When BaInAsS (No. 36) is calculated with r²SCAN, the net magnetic moment is 0.00 μB per atom.

We ran r²SCAN+rVV10 on CsHfOF3 (Pmmm) and found that its net magnetic moment is 0.00 μB per atom.